| crystal | symmetry | system | theory | remark | work function [eV] | lab value |
|---|---|---|---|---|---|---|
| rock-salt ZrC | Fm-3m | (001) surface, 9.3 Å film | DFT-LDA | - | 4.35 | ZrC (Fm-3m): work function 3.8 eV |
| β-NiH(110) slab | - | film thickness 6.5 Å | DFT-LDA | - | 4.32 | - |
| ZrSnS$_{2}$Se$_{2}$ | Pm, monoclinic | sheet, 2-layer | DFT-LDA | doubtful | 6.05 | - |
| SrZn$_{2}$Ag(110) slab | P4/mmm, tetragonal | film thickness 9.7 Å | r2SCAN meta-GGA | - | 2.93 | - |
| Mo3CrN4 | P-6m2 | (11-20) surface, 7.0 Å film | DFT-LDA | doubtful | 4.68 | - |
| MoSTe | R3m | sheet, 4 layers | PBE+D3(BJ) | doubtful | 5.80 | - |
| Ti$_{2}$Ni$_{2}$In(100) slab | P4$_{2}$/mnm, tetragonal | film thickness 13.7 Å | r2SCAN meta-GGA | - | 3.81 | - |
| SrCu$_{2}$Ga(11$\bar{2}$0) slab | R$\bar{3}$m, rhombohedral | film thickness 6.4 Å | r2SCAN meta-GGA | - | 3.50 | - |
| Pd2GeSi | Pmn21 | (100) surface, 5.1 Å film | DFT (PBEsol) | - | 4.61 | - |
| HfMoAs$_{4}$(010) slab | Cm, monoclinic | film thickness 10.1 Å | optB88-vdW | - | 4.65 | - |
| ZrTi$_{2}$N$_{3}$(001) slab | Immm, orthorhombic | film thickness 4.6 Å | DFT (PBEsol) | - | 3.55 | - |
| ScZrGa$_{2}$Ge$_{2}$(010) slab | Amm2, orthorhombic | film thickness 5.8 Å | r²SCAN+SOC | - | 3.83 | - |
| LiRuGa2 | Fm-3m | (110) surface, 4.3 Å film | DFT (PBEsol) | - | 3.89 | - |
| Ta2TiC3 | C2/m | (100) surface, 13.2 Å film | DFT (PBEsol) | - | 3.77 | - |
| TiSi | - | (010) film, roughly 8 Å in thickness, outermost Ti sites occupied by Zr | DFT (PBE) | - | 3.29 | - |
| Te-I(0001) slab | - | film thickness 10.0 Å | HSE03 | - | 4.40 | Te (P3121): work function 4.73 eV (thermal work function) |